4H-SiC(0001) covered by CaGe
functional: r2SCAN
interface energy: 1.96 J/m²

P-3m1 Sc2C(0001) on I-42d AgGaSe2(101)
functional: r2SCAN+rVV10 with HSE06 band edges
remark: this method failed a lab check: a barrier's change between two metals on one substrate
electron barrier: -0.13 eV
hole barrier: 1.52 eV

Ia-3 Sc2O3(100) on P42/mmc PtS(101)
functional: r2SCAN+rVV10 with HSE06 band edges
valence offset (film less substrate): -2.45 eV
conduction offset (film less substrate): 1.67 eV

litharge-structured SnO(001) with a Cu₃Au(111) overlayer
functional: r2SCAN+rVV10
spacing: 2.34 Å

a-SiO₂/largely crystalline HfO₂ with a dipole layer of mixed oxide, 75% Ga plus 25% Te
functional: r2SCAN with HSE06's opening
remark: a learned potential made the glass
calculated slab gap: 4.652 eV

4H-SiC–a-Ta₀.₉Zn₀.₁O₂.₃₅ interface
functional: r2SCAN with hybrid band edges
remark: a learned potential made the glass; this method failed a lab check: barrier for electrons
electron barrier: 0.257 eV

GaSb(110) covered by C₄₉-TiSi₂
functional: r2SCAN with HSE06 band edges
remark: this method failed a lab check: a barrier's change between two contacts on one III–V crystal; this method failed a lab check: a barrier's change between two nitrides or other such compounds on Si or Ge
electron barrier: 0.22 eV
hole barrier: 0.32 eV

Bi₃Pt/a-SiO₂ gate stack
functional: r2SCAN
remark: a learned potential made the glass
effective work function: 3.967 eV
work function of the parted electrode: 3.989 eV
unrelaxed work of separation: 0.036 J/m²